First-principles data

With r2SCAN+rVV10, we obtain for the (210) surface of Pt2CdSb (Pbcm) a surface energy σ of 1.09 J/m². Calculations on the (10$\bar{1}$0) facet of hexagonal AgLuGe (P$\bar{6}$2m, #189) with DFT-r2SCAN yield a surface energy σ of 1.48 J/m². Calculations on the (121) surface of PtZn4 (I4/m) with DFT-r2SCAN yield a surface energy σ of 1.00 J/m². With r2SCAN+U, we obtain for the (011) surface of Ba8Ca8Mo7SeF56 (P1) (remark: perhaps lowered by a distortion) a surface energy σ of 0.44 J/m². With DFT-r2SCAN, we obtain for the (10-11) surface of ZrBeB (P-6m2) a surface energy σ of 2.50 J/m². Calculations on the (11-3) surface of Sr2ErMoO6 (P21/c) with DFT-r2SCAN yield a surface energy σ of 1.13 J/m². With DFT-r2SCAN, we obtain for the (011) facet of orthorhombic AlAg$_{2}$Ca$_{6}$ (Immm, #71) a surface energy σ of 0.65 J/m². With DFT-r2SCAN, we obtain for the (311) facet of GaP (remark: may be polar) a surface energy σ of 1.14 J/m². Experimentally, GaP (zinc-blende, F-43m) has a surface energy of 1.9 J/m² ((110) face). Calculations on the (10$\bar{1}$4) facet of rhombohedral ZrCaN$_{2}$ (R$\bar{3}$m, #166) with DFT-r2SCAN yield a surface energy σ of 1.06 J/m². Calculations on the (010) facet of orthorhombic Al$_{7}$Fe$_{5}$Th (Imm2, #44) with DFT-r2SCAN yield a surface energy σ of 1.75 J/m². With DFT-PBEsol, we obtain for the (301) surface of Ta8Sn (I4/mmm) a surface energy σ of 2.39 J/m². With r2SCAN+rVV10, we obtain for the (113) facet of monoclinic Cs$_{3}$SbI (C2/m, #12) a surface energy σ of 0.20 J/m². Calculations on the (10$\bar{1}$0) facet of MAX-phase GaV$_{2}$N with DFT-r2SCAN yield a surface energy σ of 1.60 J/m². Calculations on the (010) facet of monoclinic W$_{7}$VZn$_{16}$O$_{32}$ (C2, #5) with DFT-r2SCAN yield a surface energy σ of 0.34 J/m². With r2SCAN+rVV10, we obtain for the (010) surface of ZnV2O6 (Pbcn) a surface energy σ of 0.77 J/m². Calculations on the (110) facet of orthorhombic InMg$_{2}$SbN$_{4}$ (Pmn2$_{1}$, #31) with DFT-r2SCAN yield a surface energy σ of 1.42 J/m².